With AM05, we obtain for Ru2FeNiAl4 [P4mm] a magnetic moment of 0.14 μB per atom.

Calculations on CsCuBr3 [P63/mmc] with HSE06 yield a magnetic moment of 0.20 μB per atom.

With HSE06, we obtain for Mn2IrRh2PtAl2 [P-4m2] (P-4m2 order with 67% unlike pairs) a magnetic moment of 1.18 μB per atom.

With PBEsol, we obtain for NbCo7 [Fm-3m] a magnetic moment of 1.04 μB per atom.

With PBEsol, we obtain for CrRu3 [Pm-3m] (on the lattice of CrCo3) a magnetic moment of 0.00 μB per atom.

With PBEsol, we obtain for La2MnO4 [Fmmm] (remark: doubtful: it relaxed to a cell whose proportions differ from the given one's by over 8%) a magnetic moment of 0.51 μB per atom.

Calculations on CoPtMn2 [I-4m2] with HSE06 yield a magnetic moment of 2.67 μB per atom.

Calculations on MgMn6Se5Te2 [R3m] (on the lattice of MgZn6Se5Te2) with r²SCAN yield a magnetic moment of 2.14 μB per atom.

Calculations on Mn3Sn [Pm-3n] with HSE06 (remark: not the ground state) yield a magnetic moment of 3.02 μB per atom.

With PBE+U, we obtain for Gd15GaAl4 [R3] a magnetic moment of 5.95 μB per atom.

With ωB97X, we obtain for Rb2CuCrCl6 [P-3m1] (spins parallel) a magnetic moment of 0.30 μB per atom.

Calculations on Cd6Co [R-3] with LDA yield a magnetic moment of 0.10 μB per atom.

With HSE06, we obtain for Co6Li2CdSi3 [Cmmm] (on the lattice of Co6Zn2CdSi3) a magnetic moment of 0.28 μB per atom.

Calculations on TiAg5 [P4/mmm] with PBEsol yield a magnetic moment of 0.14 μB per atom.

Calculations on Mo2Zr2S5Te3 [P3m1] (on the lattice of Mo2W2S5Te3) with r2SCAN+rVV10 yield a magnetic moment of 0.07 μB per atom.

With LDA, we obtain for Sr2FeNbO6 [C2/m] (remark: not the ground state) a magnetic moment of 0.42 μB per atom.

Calculations on MnCo2PtNi4 [P4/mmm] with PBEsol yield a magnetic moment of 1.08 μB per atom.

Calculations on K2BaIrO4 [I-4m2] (-2% biaxial strain in the (001) plane) with HSE06 yield a magnetic moment of 0.00 μB per atom.

Calculations on 2H delafossite CuCrO2 (spins up-down-up-down) with PBEsol yield a magnetic moment of 0.00 μB per atom.

With HSE06, we obtain for CoNi3 [I4/mmm] a magnetic moment of 1.07 μB per atom. Measurements on Co0.25Ni0.75 (alloy, fcc, Fm-3m) find a saturation moment per atom of 0.876 μB (298 K).

With r²SCAN, we obtain for Cr2TaHfC4 [P2/m] (remark: not the ground state) a magnetic moment of 0.55 μB per atom.

With r²SCAN, we obtain for SrCaRh2O6 [C2/m] a magnetic moment of 0.20 μB per atom.

With PBEsol, we obtain for FeCoB2 [Imma] a magnetic moment of 0.32 μB per atom.

With r²SCAN, we obtain for Pt4Co4Al [I4/mmm] a magnetic moment of 0.96 μB per atom.

Calculations on K2MnGeF6 [R-3] (-2% biaxial strain in the (0001) plane) with HSE06 yield a magnetic moment of 0.50 μB per atom.

Calculations on MgCo2F6 [P-31m] with PBEsol yield a magnetic moment of 0.67 μB per atom.

With LDA, we obtain for FeRh4ZnIn2 [P4/mmm] a magnetic moment of 0.54 μB per atom.

Calculations on bcc Rh with TPSS (remark: doubtful) yield a magnetic moment of 0.62 μB per atom.

With PBEsol+SOC, we obtain for Co3PtAl4 [Im-3m] a magnetic moment of 0.16 μB per atom.

With r²SCAN, we obtain for Ir2CoPdSi2 [P3m1] a magnetic moment of 0.18 μB per atom.

With HSE06, we obtain for CaEuFe4Si4 [Cmmm] (-1% biaxial strain in the (010) plane) a magnetic moment of 1.82 μB per atom.

Calculations on AmO2 [Fm-3m] with WC yield a magnetic moment of 1.67 μB per atom.